interstitial fluorine in an amorphous Ta2O5 stack between TiN(001) electrodes, enriched by 5.2 O per nm², distance to the outermost electrode plane 2.0 Å, interface 1, sheet density 8.6×10¹³ cm⁻² / HSE06 (remark: one site in one model; only its sign was checked against measurements) / ΔΦ_B,n (> 0 when the effective work function increases): 0.17 eV